1. HfTi3Au4 [Fmm2]: GGA-PBEsol average volume per atom 17.0 A^3/atom
2. InGa3N2As2 [Pm], Sn-on-As substitution (next to 3 Ga and 1 In), 1/8 substitution: GGA-PBEsol substitutional energy 1.59 eV
3. La3Ir2PtSn3 [P-62m], (10-10) surface, 19.4 Å film: HSE work function Φ 2.75 eV
4. alpha2-Ti3Al, Mg-on-Ti substitution, 1/18 substitution: TM substitutional energy 0.89 eV
5. Hf2Ti2CN3 [R3m], neutral Hf antisite on the Ti site (next to 6 N), 32-site supercell: r²SCAN mean density of states in a window of roughly ±0.4 eV centred on E_F 0.314 states/eV per atom
6. WCo8 [I4/mmm], Ir-on-Co substitution (next to 10 Co and 2 W), 1/24 substitution: r2SCAN+rVV10 mean density of states in a window of roughly ±0.4 eV centred on E_F 1.026 states/eV per atom, spin polarisation of the electronic states near the Fermi level -45.47 %, total magnetization of the cell 36.13 Bohr magnetons, maximum site-projected spin moment 1.782 Bohr magnetons
7. MgHgSi2As4 [Ama2]: DFT-LDA (remark: doubtful: it includes the strain energy of another functional's geometry) formation enthalpy -0.07 eV per atom
8. TaWS2Te2 [P-6m2]: rVV10 mean density of states in a window of roughly ±0.4 eV centred on E_F 0.680 states/eV per atom